According to RPBE, the Co-Pd-Sn compound CoPdSn$_{4}$ (space group P4/mmm, no. 123) has an elastic tensor component C$_{33}$ of 130.3 GPa, an elastic tensor component C$_{44}$ of 29.68 GPa, a Poisson's ratio (Voigt–Reuss–Hill average) of 0.325, an isotropic aggregate V$_{P}$ of 4.008 km/s, a S-wave velocity of the polycrystalline material of 2.042 km/s and an elastic Debye temperature θ$_{D}$ of 241.7 K.
According to PET-MAD-S 1.6 (machine-learned potential), SiGe (space group P6$_{3}$/mmc, no. 194) has a G$_{H}$ of 32.68 GPa, a polycrystalline Young's modulus (Hill) of 86.80 GPa and a relative energy E$_{rel}$ (reference: P63mc structure) of 470.1 meV atom⁻¹.
At the DFT (LDA) level, AgHgPS3 (space group Cc) shows a ΔE$_{f}$ of -0.26 eV atom⁻¹.
At the PBE+D3(BJ) level, PdAsSe (space group Immm) (at 10 GPa) shows a density of states within about 0.2 eV of the Fermi energy of 0.485 states/eV per atom.